HSE06 + one-dimensional multiphonon theory gives a defect pair of interstitial fluorine and interstitial oxygen in diamond cubic silicon in Fd-3m (total magnetization (μB): 0 for q = +1, 1 for q = 0) (remark: one charge is never the lowest (negative U); from an extrapolated curve; such values missed their lab check badly, and real capture can be far faster) an electron capture cross section by direct multiphonon emission at 150 K for the defect in charge state +1 of 2.9e-14 cm².